Computed values

pristine Ru(0001) against a methylated amorphous SiO2 model of SiOCH bearing 2.8 Si-CH3 and 1.4 OH groups per nm², initial uptake of (1-ethyl-1,4-cyclohexadiene)(ethylbenzene)ruthenium after the inhibitor acetic acid (100 Pa; a full layer wherever it stays), precursor pressure at the surface 10 Pa; transition-state theory on rev-vdW-DF2//r²SCAN+rVV10 (no better than guessing on published processes) (remark: this method missed its lab check on sticking probabilities; first steps on ideal surfaces, not a film's selectivity; one patch of a glass that a learned potential made; the limits are for a further step that takes 1 s or no time; the slab may have a lower form; this approach missed its lab check on selectivity; uptake on Ru(0001) is rough; uptake on SiOCH may be too low); lower limit of the common logarithm of the Ru(0001)-to-SiOCH uptake-rate ratio at 150 °C: -19.6; lower limit of the common logarithm of the Ru(0001)-to-SiOCH uptake-rate ratio at 250 °C: -15.4; lower limit of the common logarithm of the Ru(0001)-to-SiOCH uptake-rate ratio at 350 °C: -12.5; upper limit of log10(R_Ru(0001)/R_SiOCH) for uptake at 150 °C: -15.8; upper limit of log10(R_Ru(0001)/R_SiOCH) for uptake at 250 °C: -9.8; upper limit of log10(R_Ru(0001)/R_SiOCH) for uptake at 350 °C: -5.6